Simulation summary

Formula	Space group	Method	Remark	Formation energy [eV atom⁻¹]
Ag2Zn2InGaS6	P1	PET-OMAD-S (machine-learned potential)	-	-0.6
Zr5Pt3	P-4m2, no. 115	DFT-HSE06	doubtful: it includes the strain energy of another functional's geometry	-0.8
Co8Fe4SiGe3	Pm-3m	LAK	-	-0.2
BaScAuSe3	P2_1/m, no. 11	DFT-PBEsol	-	-1.4
La3In2	Immm, no. 71	DFT-PBEsol	-	-0.4
phenacite-type zinc germanate	-	DFT-HSE06	doubtful: it includes the strain energy of another functional's geometry	-1.7
Y4HfZr2O12	P-1, no. 2	r2SCAN-L	doubtful: it includes the strain energy of another functional's geometry	-3.8
Ga5Al3TeSe7	P3m1	rVV10	-	-0.6